Relaxed structures from a DFT study of InAlP2 (P-4m2) with Ge on 3.12% of the P sites (6.8×10²⁰ cm⁻³); ordered alloy, periodic array of neutral dopants, at the undoped r2SCAN lattice

They can include metastable forms, forms that only their symmetry keeps from distorting, and reference structures, such as a clean host or a free molecule. Many lattices were held, and may come from another functional.

A doped cell (16 Al, 1 Ge, 16 In and 31 P atoms, net moment 1 μB), relaxed in r2SCAN on the undoped crystal's lattice:
64
Lattice="0 0 -11.3876 8.0328 8.0328 5.6938 8.0328 -8.0328 -5.6938" pbc="T T T"
Ge 8.034 -6.03 -15.408
P 5.995 -4.006 -12.901
P 10.073 -4.007 -12.901
In 8.034 -8.021 -11.393
In 8.033 -4.024 -11.394
P 8.034 -6.021 -9.837
P 4.006 -1.983 -9.832
P 8.034 -2.009 -9.844
P 12.063 -1.983 -9.832
P 4.074 2.01 -9.836
P 8.033 2.012 -9.845
P 11.994 2.009 -9.836
Al 6.023 -1.994 -8.556
Al 10.046 -1.994 -8.557
Al 2.009 -1.98 -8.534
Al 14.06 -1.98 -8.534
Al 2.11 2.011 -8.49
Al 6.054 2.012 -8.534
Al 10.013 2.012 -8.535
Al 13.957 2.011 -8.49
P 5.998 -4.013 -7.285
P 10.069 -4.013 -7.285
P 2.039 -0.005 -7.207
P 6.036 -0.001 -7.242
P 10.032 -0.001 -7.242
P 14.029 -0.005 -7.207
P 6.034 4.025 -7.243
P 10.033 4.024 -7.242
In 8.033 -7.977 -5.797
In 8.034 -4.069 -5.791
In 4.043 -0.016 -5.673
In 8.034 -0.026 -5.684
In 12.025 -0.016 -5.673
In 4.043 4.038 -5.671
In 8.033 4.048 -5.686
In 12.025 4.037 -5.671
P 4.04 2.011 -4.151
P 12.028 2.011 -4.15
P 8.034 -2.075 -4.148
P 4.03 -2.029 -4.14
P 12.037 -2.029 -4.141
P 8.034 2.012 -4.148
P 8.034 6.095 -4.148
Al 2.027 2.009 -2.877
Al 14.041 2.009 -2.877
Al 6.026 -2.03 -2.84
Al 10.042 -2.03 -2.839
Al 6.033 2.012 -2.846
Al 10.035 2.012 -2.845
P 2.038 -0.001 -1.593
P 6.033 -0.004 -1.565
P 10.034 -0.004 -1.565
P 14.03 -0.002 -1.594
P 6.034 4.028 -1.564
P 10.036 4.029 -1.563
In 4.023 0.011 -0.009
In 8.033 0 -0.004
In 12.046 0.01 -0.01
In 4.022 4.009 -0.009
In 8.034 4.022 -0.005
In 12.046 4.009 -0.008
P 8.034 6.03 1.544
Al 6.021 6.015 2.828
Al 10.047 6.015 2.829
